Calculated properties

* CdCoF4 in Cmmm, #65, ferromagnetic (001) planes stacked antiferromagnetically: PBEsol+U net magnetic moment 0.00 μB per atom
* CrMnSe2 in P-3m1, at 10 GPa: LDA (remark: not the ground state) net magnetic moment 1.65 μB per atom
* PdFeTe2Se2 in P2/m, #10: LDA net magnetic moment 0.17 μB per atom
* BaNiCr3O8 in R-3m, #166: PBE+U net magnetic moment 0.61 μB per atom
* Fe2PtNi5 in Pmmm: PBEsol net magnetic moment 1.17 μB per atom
* FeRuCo2Ni2 in Pm, #6, +2% uniaxial deformation along [010]: PBEsol net magnetic moment 1.13 μB per atom
* KYCr2O6 in P4/mmm, #123, in the unit cell of RbYCr2O6: PBE net magnetic moment 0.40 μB per atom
* Rb2CrF6 in Fm-3m, #225, (001) in-plane biaxial strain of +2%: PBEsol net magnetic moment 0.22 μB per atom
* Ba2RuTaO6 in Fm-3m, #225: vdW-DF-C09 net magnetic moment 0.09 μB per atom
* CrTaS4 in Cmmm, #65, -1.5% uniaxial deformation along [010]: PBEsol net magnetic moment 0.44 μB per atom
* LaAgV2O6 in P4/mmm, #123, under 8 GPa pressure: optB88-vdW net magnetic moment 0.12 μB per atom
* AuCrO2 in C2/m, #12: LDA (VWN)+U net magnetic moment 0.00 μB per atom